First-principles data

the reaction Ru(CH2CHCHCH2)(PhEt)* + O* → Ru(CH2CHCCH2)(PhEt)* + OH* on Ru(10-15) (PhEt: ethylbenzene) was studied in rev-vdW-DF2, where its dTS(C-H), breaking bond equals 1.50 Å, its hydrogen-oxygen distance in the activated complex (bond being formed) equals 1.28 Å, its imaginary frequency of the transition state (magnitude, rigid slab) equals 1661 1/cm, its Bader charge on the adsorbate in the transition state (net) equals -1.28 e and its E_ZPE(TS) − E_ZPE(IS) equals -0.16 eV.
Within rev-vdW-DF2, the CH3CHC(O)CHCHC* + O* → CH2CHC(O)CHCHC* + OH* step on the (211) surface of Rh is found to have a dTS(C-H), breaking bond of 1.39 Å, a hydrogen-oxygen distance in the activated complex (bond being formed) of 1.43 Å, an imaginary frequency of the transition state (magnitude, rigid slab) of 1397 1/cm, a Bader charge on the adsorbate in the transition state (net) of -1.30 e and an E_ZPE(TS) − E_ZPE(IS) of -0.13 eV.